Computed values

hexagonal GaScO3 (P63cm) / HSE06 / ion-clamped dielectric constant: 3.88 / frequency of the lowest Γ-point optical mode: 116 cm-1 / highest zone-centre phonon wavenumber with the longitudinal-optical (LO) correction: 744 cm-1
rhombohedral Rb2BaC2O6 (R-3m) / r²SCAN+rVV10 / K_0: 45 GPa